Relaxed structures from a DFT study of these cases:
- bis(ethylcyclopentadienyl)ruthenium adsorbed on a full inhibitor layer of 1-octanethiol (bound by OctSH → C8H17S* + ½ H2; 5.7 per nm²) on bare Ru(0001)
- the reaction [C8H17S]* + Ru(EtCp)2 → EtCp* + [C8H17S]Ru(EtCp) (Ru(EtCp)2 = bis(ethylcyclopentadienyl)ruthenium) at a full inhibitor layer of 1-octanethiol (bound by OctSH → C8H17S* + ½ H2; 5.7 per nm²) on bare Ru(0001)
- the reaction Ru(EtCp)2 → C14H17Ru* + H* (by C-H scission; Ru(EtCp)2 = bis(ethylcyclopentadienyl)ruthenium) at a full inhibitor layer of 1-octanethiol (bound by OctSH → C8H17S* + ½ H2; 5.7 per nm²) on bare Ru(0001)
- bis(ethylcyclopentadienyl)ruthenium adsorbed on a full inhibitor layer of 1-octanethiol (bound by OctSH → C8H17S* + ½ H2; 5.7 per nm²), less one molecule per cell, on bare Ru(0001)
- the reaction Ru(EtCp)2 → C14H17Ru* + H* (by C-H scission; Ru(EtCp)2 = bis(ethylcyclopentadienyl)ruthenium) at a full inhibitor layer of 1-octanethiol (bound by OctSH → C8H17S* + ½ H2; 5.7 per nm²), less one molecule per cell, on bare Ru(0001)
- the reaction [C8H17S]* + Ru(EtCp)2 → EtCp* + [C8H17S]Ru(EtCp) (Ru(EtCp)2 = bis(ethylcyclopentadienyl)ruthenium) at a full inhibitor layer of 1-octanethiol (bound by OctSH → C8H17S* + ½ H2; 5.7 per nm²), less one molecule per cell, on bare Ru(0001)

They can include metastable forms and reference structures, such as a clean host or a free molecule. Learned potentials proposed many of the starting structures, and made any amorphous part.

A slab (C78H154Ru101S8), relaxed in r2SCAN+rVV10 with the first 50 atoms held:
341
Lattice="13.485 0 0 -6.7425 11.6784 0 0 0 37.5" pbc="T T F"
Ru 0 1.557 6
Ru 2.697 1.557 6
Ru 5.394 1.557 6
Ru 8.091 1.557 6
Ru 10.788 1.557 6
Ru -1.349 3.893 6
Ru 1.348 3.893 6
Ru 4.045 3.893 6
Ru 6.742 3.893 6
Ru 9.439 3.893 6
Ru -2.697 6.229 6
Ru 0 6.229 6
Ru 2.697 6.229 6
Ru 5.394 6.229 6
Ru 8.091 6.229 6
Ru -4.046 8.564 6
Ru -1.349 8.564 6
Ru 1.348 8.564 6
Ru 4.045 8.564 6
Ru 6.742 8.564 6
Ru -5.394 10.9 6
Ru -2.697 10.9 6
Ru 0 10.9 6
Ru 2.697 10.9 6
Ru 5.394 10.9 6
Ru 1.348 0.779 8.126
Ru 4.045 0.779 8.126
Ru 6.742 0.779 8.126
Ru 9.439 0.779 8.126
Ru 12.136 0.779 8.126
Ru 0 3.114 8.126
Ru 2.697 3.114 8.126
Ru 5.394 3.114 8.126
Ru 8.091 3.114 8.126
Ru 10.788 3.114 8.126
Ru -1.349 5.45 8.126
Ru 1.348 5.45 8.126
Ru 4.045 5.45 8.126
Ru 6.742 5.45 8.126
Ru 9.439 5.45 8.126
Ru -2.697 7.786 8.126
Ru 0 7.786 8.126
Ru 2.697 7.786 8.126
Ru 5.394 7.786 8.126
Ru 8.091 7.786 8.126
Ru -4.046 10.121 8.126
Ru -1.349 10.121 8.126
Ru 1.348 10.121 8.126
Ru 4.045 10.121 8.126
Ru 6.742 10.121 8.126
Ru -0.004 1.549 10.245
Ru 5.404 1.547 10.237
Ru 2.696 1.559 10.235
Ru 8.088 1.557 10.237
Ru -1.349 3.902 10.248
Ru 4.036 3.886 10.245
Ru 6.755 3.901 10.243
Ru 9.445 3.892 10.237
Ru 0.002 6.236 10.241
Ru 5.4 6.233 10.243
Ru 8.095 6.233 10.245
Ru 4.045 8.569 10.24
Ru -5.405 10.895 10.249
Ru -2.709 10.905 10.229
Ru -0.007 10.904 10.235
Ru 2.708 10.911 10.24
Ru 5.398 10.892 10.232
Ru 10.792 1.553 10.254
Ru 1.361 3.89 10.259
Ru -2.69 6.231 10.254
Ru 2.687 6.246 10.26
Ru -4.047 8.571 10.253
Ru -1.332 8.56 10.265
Ru 1.348 8.55 10.277
Ru 6.744 8.561 10.253
Ru 1.348 0.735 12.337
Ru 4.046 0.775 12.295
Ru 6.724 0.799 12.329
Ru 9.45 0.764 12.321
Ru 12.145 0.784 12.33
Ru -0.011 3.074 12.304
Ru 2.687 3.12 12.328
Ru 5.386 3.134 12.291
Ru 8.113 3.119 12.297
Ru 10.791 3.14 12.308
Ru -1.37 5.431 12.319
Ru 1.394 5.417 12.327
Ru 4.049 5.423 12.302
Ru 6.742 5.455 12.328
Ru 9.436 5.455 12.319
Ru -2.735 7.793 12.328
Ru 2.74 7.789 12.346
Ru 5.423 7.8 12.315
Ru 8.08 7.821 12.342
Ru -4.053 10.123 12.282
Ru -1.371 10.139 12.312
Ru 1.346 10.138 12.288
Ru 6.779 10.142 12.285
Ru 4.059 10.151 12.314
Ru 0.005 7.808 12.561
S 8.064 1.626 14.043
S 0.005 6.021 14.014
S -0.012 9.622 14.04
S 2.708 1.31 14.102
S -1.234 2.263 14.126
S 5.335 4.641 14.055
S 9.432 6.975 14.054
S 4.186 8.66 14.053
H -3.287 11.037 15.305
H 0.012 0.705 15.434
H 6.515 9.97 15.506
C 3.011 0.301 15.637
H 7.354 3.282 15.593
C -0.615 1.55 15.724
C 7.883 2.338 15.743
H -0.591 11.121 15.743
H 9.853 3.175 15.772
C 4.924 4.477 15.849
H -3.024 5.72 15.771
C -0.052 6.306 15.831
C 9.717 6.522 15.812
C 4.529 9.185 15.795
C -0.09 10.15 15.799
H 1.895 10.927 15.809
H 3.834 4.526 15.915
H 1.985 6.987 15.926
H 4.031 10.151 15.891
H 4.847 1.312 16.007
H 1.023 2.896 15.997
H -0.582 7.252 15.953
H 2.036 0.1 16.089
H 5.244 3.474 16.129
H -2.438 8.154 16.146
H 6.483 8.316 16.091
H 11.981 1.174 16.241
H -0.676 5.503 16.234
H 8.775 6.103 16.176
C 5.991 9.29 16.19
H 7.247 1.652 16.312
H 6.628 5.698 16.275
H -0.744 9.454 16.331
C 9.222 2.548 16.413
H 4.008 8.463 16.432
H 1.773 9.282 16.405
C 1.281 10.26 16.426
C 3.912 1.105 16.545
H 9.736 1.584 16.502
H 1.747 5.334 16.477
C 1.309 6.338 16.497
C 0.137 2.57 16.555
H 5.1 6.483 16.611
C -3.293 7.691 16.649
H 3.444 2.082 16.717
H -0.492 3.457 16.691
C 5.627 5.526 16.689
H -4.069 8.461 16.693
C 6.048 9.794 17.635
H 8.628 4.181 17.692
H 5.665 10.822 17.668
H 1.133 1.117 17.809
C 9.067 3.179 17.793
H -5.35 10.356 17.788
H -1.963 11.213 17.757
H 7.463 0.087 17.862
C 4.217 0.467 17.892
C 0.534 2.029 17.926
C 1.164 6.834 17.933
H 0.765 7.856 17.914
C 1.201 10.778 17.858
H 3.226 11.509 17.946
H 11.095 3.877 17.981
H -2.25 6.356 17.978
C 5.756 5.091 18.143
C -2.905 7.234 18.053
H 2.224 3.331 18.222
H 6.273 4.124 18.176
H 3.233 7.371 18.215
H 5.344 9.202 18.237
H 5.913 1.735 18.259
H 7.786 8.721 18.325
C 7.401 9.749 18.333
H 3.28 0.188 18.389
H 8.351 2.592 18.386
H -1.293 8.621 18.37
H -0.369 1.729 18.475
H 0.405 6.23 18.45
H 7.48 6.313 18.522
H 0.545 10.128 18.452
C 2.554 10.881 18.546
H 10.821 2.27 18.63
C 10.38 3.273 18.556
H 4.763 4.915 18.575
H -3.803 6.892 18.584
H 3.025 9.89 18.583
C 4.998 1.425 18.781
C 1.312 3.039 18.761
C 2.446 6.821 18.75
H 4.413 2.344 18.913
H 0.717 3.956 18.863
H 2.806 5.791 18.851
C -2.205 8.297 18.887
C 6.518 6.087 19.004
H 5.972 7.038 19.046
H -2.841 9.186 18.966
C 7.28 10.233 19.774
H 6.917 11.269 19.78
H 8.735 0.772 19.899
H 9.822 4.875 19.884
C 10.226 3.857 19.953
H 1.842 8.447 20.014
C 2.449 11.453 19.951
H -0.762 11.641 20.015
H 11.233 0.449 20.077
C 5.368 0.864 20.143
H 2.282 1.612 20.054
C 1.685 2.529 20.148
C 2.249 7.435 20.13
H -1.216 4.485 20.201
H -1.216 6.897 20.187
H -4.15 10.772 20.158
C -1.842 7.795 20.278
H 6.497 9.644 20.272
H 3.374 3.833 20.447
H 7.335 4.632 20.353
C 6.77 5.57 20.412
H 4.283 8.068 20.421
H 7.01 2.211 20.476
H 9.478 3.272 20.506
H 1.755 10.839 20.543
H -4.548 9.115 20.571
C -4.932 10.142 20.601
H 4.457 0.538 20.664
H 0.772 2.242 20.685
C -1.958 3.88 20.741
H 1.481 6.865 20.671
H -0.212 9.153 20.651
C 3.779 11.55 20.682
H -1.544 2.864 20.784
H 8.477 6.806 20.837
H -2.758 7.468 20.79
H 4.219 10.549 20.783
H 5.812 5.312 20.88
C 6.114 1.866 21.011
C 2.451 3.553 20.974
H 1.857 4.475 21.045
C 3.515 7.504 20.969
H 3.921 6.494 21.108
C -1.133 8.822 21.147
H 5.494 2.76 21.155
H -1.762 9.714 21.239
C 7.517 6.549 21.305
H 6.954 7.488 21.376
H 9.97 1.52 21.936
C 10.391 0.515 22.055
H -2.533 5.435 22.105
C -5.15 10.548 22.052
H -5.548 11.57 22.083
H 7.148 0.418 22.205
H 12.456 1.151 22.236
C -2.115 4.423 22.155
H 2.867 9.154 22.178
H 3.418 2.172 22.312
C 3.292 8.155 22.328
C 6.524 1.303 22.363
C 2.803 3.078 22.378
H -0.045 5.023 22.399
H -0.088 7.459 22.439
C -0.794 8.292 22.535
H 7.55 9.909 22.476
H 8.353 5.071 22.613
H 5.324 8.844 22.618
H -3.145 11.182 22.586
H 8.151 2.689 22.702
H 10.634 3.814 22.695
H 4.458 4.445 22.685
C 7.774 5.996 22.7
H 2.916 11.633 22.651
C 11.709 0.59 22.806
H -3.442 9.46 22.812
H 5.63 0.952 22.893
H 1.883 2.786 22.9
C -0.806 4.444 22.931
H 2.536 7.586 22.883
C -3.893 10.45 22.903
H -1.698 7.864 22.988
H 0.696 9.785 23.04
H 5.375 11.271 22.976
H -0.416 3.432 23.068
C 7.267 2.312 23.224
C 3.533 4.143 23.185
H 6.817 5.71 23.154
H -4.014 7.25 23.182
C 4.567 8.261 23.152
H 2.913 5.038 23.297
H 4.992 7.272 23.346
H 6.634 3.173 23.453
C -0.218 9.355 23.459
C 8.503 6.973 23.61
H -0.93 10.172 23.599
H 7.93 7.894 23.745
H 11.603 1.071 23.781
H -0.931 4.892 23.92
H -4.102 10.621 23.961
H 4.39 8.748 24.114
H 7.6 1.876 24.167
H 3.796 3.79 24.184
H 1.419 0.768 24.257
H 0.027 8.947 24.442
H 8.688 6.546 24.597
H 6.811 10.159 24.766
C 0.795 0.574 25.116
H 3.816 1.27 25.076
H 5.325 0.387 25.308
H 5.325 2.144 25.399
C 6.821 11.045 25.383
C 4.748 1.252 25.645
H 0.418 3.544 25.612
H 2.049 2.932 25.76
H -2.786 10.188 25.914
C 0.543 1.503 26.173
C 1.061 2.906 26.232
C 6.113 11.223 26.61
C -3.265 10.449 26.847
Ru -5.23 11.387 26.981
C -0.34 0.856 27.099
C 4.467 1.179 27.14
H 5.481 10.492 27.09
H -4.432 8.599 27.329
C 3.606 0.02 27.536
H 3.989 2.104 27.477
C 1.139 3.486 27.638
H 1.577 4.485 27.623
C -4.136 9.602 27.598
H 5.418 1.114 27.683
H -0.718 1.281 28.016
H 0.149 3.566 28.089
H 1.748 2.849 28.282
C -3.935 11.608 28.721
C -4.551 10.32 28.76
H 2.692 0.708 29.461
H -5.216 9.955 29.528

A slab (C78H154Ru101S8), relaxed in r2SCAN+rVV10 with the first 50 atoms held:
341
Lattice="13.485 0 0 -6.7425 11.6784 0 0 0 37.5" pbc="T T F"
Ru 0 1.557 6
Ru 2.697 1.557 6
Ru 5.394 1.557 6
Ru 8.091 1.557 6
Ru 10.788 1.557 6
Ru -1.349 3.893 6
Ru 1.348 3.893 6
Ru 4.045 3.893 6
Ru 6.742 3.893 6
Ru 9.439 3.893 6
Ru -2.697 6.229 6
Ru 0 6.229 6
Ru 2.697 6.229 6
Ru 5.394 6.229 6
Ru 8.091 6.229 6
Ru -4.046 8.564 6
Ru -1.349 8.564 6
Ru 1.348 8.564 6
Ru 4.045 8.564 6
Ru 6.742 8.564 6
Ru -5.394 10.9 6
Ru -2.697 10.9 6
Ru 0 10.9 6
Ru 2.697 10.9 6
Ru 5.394 10.9 6
Ru 1.348 0.779 8.126
Ru 4.045 0.779 8.126
Ru 6.742 0.779 8.126
Ru 9.439 0.779 8.126
Ru 12.136 0.779 8.126
Ru 0 3.114 8.126
Ru 2.697 3.114 8.126
Ru 5.394 3.114 8.126
Ru 8.091 3.114 8.126
Ru 10.788 3.114 8.126
Ru -1.349 5.45 8.126
Ru 1.348 5.45 8.126
Ru 4.045 5.45 8.126
Ru 6.742 5.45 8.126
Ru 9.439 5.45 8.126
Ru -2.697 7.786 8.126
Ru 0 7.786 8.126
Ru 2.697 7.786 8.126
Ru 5.394 7.786 8.126
Ru 8.091 7.786 8.126
Ru -4.046 10.121 8.126
Ru -1.349 10.121 8.126
Ru 1.348 10.121 8.126
Ru 4.045 10.121 8.126
Ru 6.742 10.121 8.126
Ru -0.003 1.544 10.242
Ru 5.406 1.546 10.246
Ru 2.697 1.558 10.234
Ru 8.089 1.556 10.236
Ru 10.785 1.553 10.25
Ru -1.349 3.897 10.247
Ru 6.748 3.9 10.242
Ru 9.446 3.905 10.238
Ru 0.002 6.223 10.234
Ru 5.395 6.229 10.244
Ru -4.05 8.559 10.235
Ru -1.343 8.569 10.24
Ru 4.047 8.568 10.243
Ru 5.392 10.892 10.232
Ru 1.361 3.891 10.263
Ru 4.035 3.885 10.251
Ru -2.694 6.225 10.253
Ru 2.691 6.24 10.258
Ru 8.096 6.236 10.251
Ru 1.357 8.569 10.258
Ru 6.742 8.553 10.25
Ru -5.398 10.891 10.26
Ru -2.702 10.894 10.252
Ru 0 10.901 10.259
Ru 2.7 10.903 10.253
Ru 1.342 0.734 12.328
Ru 4.055 0.768 12.3
Ru 6.734 0.802 12.336
Ru 9.444 0.766 12.323
Ru 12.149 0.771 12.328
Ru -0.016 3.078 12.295
Ru 2.688 3.112 12.34
Ru 5.391 3.133 12.3
Ru 8.12 3.135 12.284
Ru 10.788 3.147 12.325
Ru -1.389 5.443 12.326
Ru 1.38 5.422 12.329
Ru 4.042 5.423 12.304
Ru 9.437 5.416 12.286
Ru 6.761 5.462 12.338
Ru -0.002 7.747 12.304
Ru -2.71 7.78 12.301
Ru 2.719 7.793 12.336
Ru 5.428 7.794 12.328
Ru 8.08 7.769 12.331
Ru -4.044 10.11 12.326
Ru -1.307 10.134 12.336
Ru 1.306 10.119 12.344
Ru 4.052 10.141 12.313
Ru 6.734 10.15 12.279
S 5.342 4.677 14.048
S -0.017 6.162 14.01
S 2.698 1.383 14.051
S 8.084 1.699 14.053
S -1.261 2.283 14.086
S -4.054 8.421 14.066
S 4.161 8.66 14.061
S -0.038 9.717 14.266
H 6.372 0.204 15.345
H 7.404 3.557 15.374
H 6.37 10.21 15.467
H -3.301 11.301 15.466
H -0.069 0.872 15.576
H -3.549 6.697 15.634
C 2.971 0.581 15.695
C 7.893 2.624 15.657
H 9.874 3.437 15.665
C -0.109 10.883 15.694
C -0.685 1.754 15.761
C -0.168 6.58 15.789
H -0.663 7.555 15.789
C -3.997 7.686 15.773
C 4.421 9.342 15.768
H 3.876 10.287 15.77
H 0.963 3.113 15.914
H 3.87 4.743 15.924
C 4.958 4.684 15.851
H 1.848 7.291 15.908
H 1.956 11.396 15.877
H 4.763 1.677 16.015
H 1.985 0.403 16.133
H 8.451 7.568 16.096
H 6.405 8.588 16.139
H 5.284 3.712 16.22
H -0.83 5.831 16.232
H 6.684 5.903 16.208
H -2.245 8.816 16.233
C 5.869 9.542 16.18
H 11.899 1.45 16.303
H 7.22 2.032 16.284
C 9.218 2.875 16.34
H -0.927 10.501 16.313
H 5.16 6.749 16.413
H 3.916 8.648 16.446
C 1.207 10.834 16.446
H 9.712 1.917 16.534
C 0.074 2.841 16.496
H 1.629 5.657 16.526
C 1.173 6.653 16.492
H 1.564 9.796 16.467
C 3.829 1.478 16.554
H -0.548 3.741 16.553
C 5.664 5.797 16.599
H 3.327 2.445 16.669
C -3.199 8.566 16.71
H -3.729 9.513 16.852
H 8.617 4.624 17.457
C 5.895 10.115 17.6
H 5.474 11.128 17.587
C 9.034 3.628 17.656
H -5.536 10.786 17.745
H 0.595 8.229 17.83
H -2.029 11.656 17.825
H 7.441 0.692 17.878
C 4.136 0.902 17.928
H 1.06 1.479 17.85
C 0.46 2.396 17.905
H -2.429 4.342 17.866
H -2.357 7.005 17.945
C 1 7.212 17.901
C 1.115 11.356 17.872
H 9.918 0.278 18.006
C 5.721 5.481 18.089
C -2.936 7.93 18.072
H 2.14 3.724 18.153
H 6.213 4.51 18.218
H 3.056 7.793 18.178
H 5.209 9.524 18.224
H 5.817 2.194 18.272
H 8.292 3.103 18.275
H 7.688 9.144 18.309
C 7.249 10.15 18.301
H 3.199 0.624 18.427
C 10.329 3.757 18.445
H 0.241 6.626 18.438
H 7.438 6.718 18.448
H 0.404 10.742 18.442
H -0.449 2.127 18.459
H 4.704 5.356 18.484
H -3.888 7.636 18.534
H -1.261 9.197 18.517
H 10.77 2.758 18.564
H 2.864 10.353 18.635
C 2.454 11.37 18.591
C 1.226 3.449 18.696
C 2.279 7.241 18.724
C 4.9 1.89 18.796
H 0.625 4.365 18.759
H 2.659 6.22 18.844
H 4.309 2.807 18.909
C 6.465 6.515 18.917
H 5.918 7.466 18.913
C -2.197 8.885 18.999
H -2.793 9.797 19.115
H 9.751 5.399 19.722
C 7.103 10.658 19.733
H 6.696 11.677 19.713
C 10.15 4.382 19.823
H 8.651 1.277 19.926
C 9.098 0.276 19.99
H 2.187 2.065 20.037
H 1.659 8.881 19.965
H 5.88 0.446 20.052
H 11.146 0.921 20.08
C 1.589 2.984 20.101
H -1.302 5.032 20.101
C 2.082 7.877 20.094
H -4.351 11.286 20.116
C 5.269 1.35 20.168
H 6.342 10.047 20.24
H 7.251 5.107 20.33
C 6.686 6.047 20.347
H -1.253 7.426 20.276
H 4.11 8.549 20.349
H 9.393 3.812 20.378
H 3.268 4.305 20.39
C -1.886 8.318 20.375
H 6.909 2.702 20.47
H 0.67 2.708 20.636
C -2.043 4.415 20.628
H -4.692 9.635 20.6
C -5.114 10.647 20.577
H 1.657 11.354 20.59
C 10.43 0.376 20.712
H 4.358 1.032 20.692
H -1.619 3.403 20.663
H 1.33 7.306 20.656
H 5.717 5.805 20.804
H 8.373 7.315 20.751
H -2.818 7.976 20.846
H -0.288 9.692 20.811
C 2.346 4.023 20.916
C 3.361 7.974 20.913
H 4.116 11.053 20.851
C 6.019 2.363 21.019
H 1.746 4.94 20.981
H 3.787 6.971 21.043
H 5.4 3.259 21.156
C 7.416 7.051 21.223
H 6.839 7.983 21.277
C -1.209 9.331 21.288
H -1.857 10.209 21.389
H 9.896 2.08 21.893
H 0.942 0.451 21.971
C -2.213 4.937 22.048
H -2.65 5.942 22.014
C -5.377 11.119 22.002
C 10.318 1.082 22.055
H 12.394 1.689 22.135
H 2.717 9.613 22.143
H 7.07 0.934 22.223
H 3.319 2.652 22.254
C 2.695 3.551 22.322
H -0.161 5.588 22.303
C 3.158 8.617 22.278
C 6.452 1.825 22.375
H 7.33 10.48 22.439
H 3.352 0.132 22.539
H 5.18 9.35 22.547
H 8.06 3.251 22.614
H 10.548 4.308 22.58
H 8.288 5.622 22.562
C 7.678 6.529 22.628
H -0.182 7.946 22.572
H 9.598 0.552 22.691
H 4.343 4.922 22.658
C -0.875 8.789 22.671
C 11.652 1.197 22.771
H 1.775 3.244 22.834
C -0.901 4.972 22.821
H 2.42 8.037 22.845
H 5.57 1.488 22.935
H -0.481 3.968 22.919
H -3.694 10.121 22.944
C -4.152 11.113 22.903
H 12.043 0.208 23.019
C 3.41 4.617 23.142
H 6.727 6.22 23.079
H -4.159 7.848 23.1
H -1.784 8.378 23.128
C 4.449 8.73 23.076
C 7.219 2.856 23.19
H 2.788 5.51 23.246
H 4.903 7.746 23.226
H 0.653 10.246 23.167
H 6.581 3.703 23.454
C 8.363 7.547 23.523
H 7.753 8.448 23.628
C -0.276 9.848 23.585
H 11.572 1.772 23.695
H -0.965 10.688 23.706
H -1.031 5.382 23.824
H -4.412 11.404 23.923
H 7.619 2.433 24.113
H 3.656 4.262 24.146
H 4.288 9.174 24.061
H 8.547 7.15 24.524
H -0.052 9.451 24.578
H 6.633 11.202 24.613
H 2.507 2.002 24.826
H 3.709 11.332 25.059
H -2.482 11.584 25.201
H 5.639 2.003 25.487
H 6.609 0.54 25.696
H -5.053 9.538 25.743
C 6.733 11 25.669
H 11.795 1.627 25.831
H 9.435 0.818 25.915
C 2.484 1.927 25.904
C 10.266 0.119 26.029
C 5.788 1.124 26.117
C 4.503 0.297 26.192
C -5.797 10.118 26.267
C 11.521 0.836 26.533
H 0.807 3.299 26.477
C 3.354 1.107 26.696
H 3.216 11.012 26.722
C 5.938 11.584 26.71
C 1.584 2.613 26.777
H -2.088 11.108 26.842
Ru 1.287 0.466 26.986
H 6.086 1.473 27.108
H 11.313 1.327 27.487
C 7.487 10.15 27.681
C 6.409 11.047 27.951
C 2.985 1.303 28.066
C 1.895 2.224 28.117
H -5.432 9.596 28.415
H 3.453 0.823 28.913
H 6.014 11.292 28.926
H 1.392 2.565 29.01
